DFT results

ScAlGa2N4 in Pm
functional: GGA-PBE
static dielectric constant: 11.3

BaMgTi2O6 in No. 25
functional: GGA-PBE
static dielectric constant: 16.1

ordered Cd0.5Zn0.5Se0.5Te0.5 in No. 156, fixed MgZnSeTe cell
functional: GGA-PBEsol
remark: doubtful
static dielectric constant: 10.8

scheelite-type ZrSiO4, (100) biaxial strain, ε∥ = +2%, ε⊥ = 0
functional: GGA-PBEsol
static dielectric constant: 16.9
experiment: unstrained ZrSiO4 (zircon, I41/amd): static permittivity = 12 (293 K)

ordered Si0.5Ge0.5 in No. 187, biaxially strained by -1.6% in the (0001) plane
functional: r²SCAN
remark: doubtful
static dielectric constant: 12.6

3R-MoSe2 in No. 160
functional: PBE+D3(BJ)
static dielectric constant: 15.1
experiment: MoSe2 (P63/mmc): static permittivity = 20 (in the basal plane)

LiF in Fm-3m, -0.8% uniaxial strain along [001]
functional: GGA-PBEsol
static dielectric constant: 9.2
experiment: unstrained LiF (cubic, Fm-3m): static permittivity = 9

ordered Sn0.2Si0.8C in No. 156
functional: GGA-PBE
static dielectric constant: 11.2

Ba2ZrSnO6 in No. 123, biaxially strained by -1.2% in the (001) plane
functional: GGA-PBEsol
static dielectric constant: 32.9

ZrSSe in No. 164, fixed SnSSe cell
functional: PBE+D3(BJ)
remark: doubtful
static dielectric constant: 43.9

WTeO6 in R-3, +3% biaxial strain in the (0001) plane
functional: GGA-PBE
remark: doubtful
static dielectric constant: 37.3

AgAlO2 in No. 33, biaxially strained by +2.4% in the (010) plane
functional: GGA-PBEsol
remark: doubtful
static dielectric constant: 10.2

wurtzite MgTe in P63mc, started as wurtzite
functional: GGA-PBE
static dielectric constant: 8.0
experiment: static permittivity = 6.1 (β, wurtzite)

Mg2SnSiN4 in I-4, +1.6% uniaxial strain along [001]
functional: r²SCAN
static dielectric constant: 8.9

α-Cs3Sb2Cl9 in No. 150
functional: GGA-PBEsol
static dielectric constant: 11.7

dolomite-type SrB2SnO6 in R-3
functional: GGA-PBE
static dielectric constant: 9.6

NaCl-type LiI
functional: GGA-PBEsol
static dielectric constant: 13.6
experiment: static permittivity = 16.85

Al3P2As in No. 156
functional: GGA-PBEsol
static dielectric constant: 10.8

HfSi5N8 in R-3m, on the lattice of GeSi5N8
functional: GGA-PBEsol
static dielectric constant: 20.1

SiO2 in I41/amd
functional: GGA-PBE
static dielectric constant: 9.5
experiment: SiO2 (phase not stated): static permittivity = 3.9

ordered Al0.75Ga0.25P in No. 215, uniaxial strain ∥ [001]: +1.5%
functional: GGA-PBEsol
static dielectric constant: 11.1

ScInN2 in P-3m1, -1.2% uniaxial strain along [0001]
functional: GGA-PBE
remark: doubtful
static dielectric constant: 46.1

ordered W0.75Mo0.25S2 in No. 187, biaxially strained by -3% in the (0001) plane
functional: PBE+D3(BJ)
static dielectric constant: 11.9

beta-Si3N4, initial space group P63/m
functional: GGA-PBE
static dielectric constant: 8.2
experiment: static permittivity = 7.9 (ceramic, hot-pressed, at 10 GHz)

ordered Mg0.75Zn0.25O in No. 44, uniaxial strain ∥ [100]: +1%
functional: GGA-PBE
static dielectric constant: 9.6

wurtzite AlN in P63mc
functional: r²SCAN
static dielectric constant: 8.2
experiment: static permittivity = 8.5 (hexagonal)

In2AlP2As in No. 8, uniaxial [010] strain of +2%, laterally clamped
functional: GGA-PBEsol
remark: doubtful
static dielectric constant: 14.3

Cs2YAgF6 in No. 225, biaxially strained by +3% in the (110) plane
functional: r²SCAN
static dielectric constant: 11.9

ordered Mg0.5Zn0.5O in No. 160, biaxially strained by +1.6% in the (0001) plane
functional: GGA-PBEsol
static dielectric constant: 8.0

BiOBr in No. 62, (001) biaxial strain, ε∥ = +2.25%, ε⊥ = 0
functional: GGA-PBEsol
static dielectric constant: 28.5

ordered Mg0.25Cd0.25Zn0.5O in No. 25, (100) biaxial strain, ε∥ = -3%, ε⊥ = 0
functional: LDA
remark: doubtful
static dielectric constant: 8.4

GaAl2As2Sb in No. 44
functional: GGA-PBEsol
remark: doubtful
static dielectric constant: 13.8